Computed values

Ti6WIr5 (Cmmm), neutral Ir vacancy (site 1 of 3), 36-atom cell, from the pure elements by DFT (LDA) (remark: doubtful: it includes the strain energy of another functional's geometry) -> E_form 2.61 eV